compound	space group	system	theory	remark	result
La3SbO3	C2/m	-	r2SCAN	without LO-TO splitting	top optical phonon 467 cm⁻¹
ThGa2	I41/amd	-	r²SCAN + SOC	The undoped crystal's own electrons and holes change the coefficient by 10 μV/K or more up to 10²⁰ per cm³ at 300 K, up to 10²⁰ at 600 K and up to 10²¹ at 900 K, and the second set's often at heavier doping and lower temperature too. Those values hang on the overlap, and on giving electrons and holes the same relaxation time. r2SCAN can close a real gap. HSE06 gives these bands no gap	undoped Seebeck coefficient with scattering by density of states (300 K) 30 μV/K; undoped Seebeck coefficient with scattering by density of states (600 K) 42 μV/K; undoped Seebeck coefficient with scattering by density of states (900 K) 41 μV/K
Sn$_3$F$_8$	P2$_1$/c	free holes	r²SCAN + SOC	-	highest power factor over relaxation time (300 K) 9.8 ×10¹⁰ W/(m K² s); highest power factor over relaxation time (600 K) 15 ×10¹⁰ W/(m K² s); highest power factor over relaxation time (900 K) 18 ×10¹⁰ W/(m K² s)
HfZrON$_2$	I4mm	electrons as charge carriers	HSE06 + SOC	-	Seebeck coefficient at 600 K (doping 1e+18 per cm³) -563 μV/K; Seebeck coefficient at 600 K (doping 1e+19 per cm³) -364 μV/K; Seebeck coefficient at 600 K (doping 1e+20 per cm³) -169 μV/K; Seebeck coefficient at 600 K (doping 1e+21 per cm³) -28 μV/K